Simulation summary

Q: What does PET-MAD-S 1.6 (machine-learned potential) give for B4AsP3 (P63mc)?
A: The elastic constant C44 is 124.4 GPa, the maximum phonon frequency at Γ (simulation cell) is 793.6 cm-1, the enthalpy of mixing ΔH_mix from the P63mc end members BP and BAs is 11.32 meV atom⁻¹, the polycrystalline Poisson's ratio ν (Hill average) is 0.148, the Vickers hardness (empirical model) is 22.38 GPa and the polycrystalline longitudinal sound velocity is 9.983 km/s.

Task: estimate the PET-MAD-S 1.6 (machine-learned potential) result for Si6GeSn5 (P3m1, trigonal).
Answer: average volume per atom 26 Å³ per atom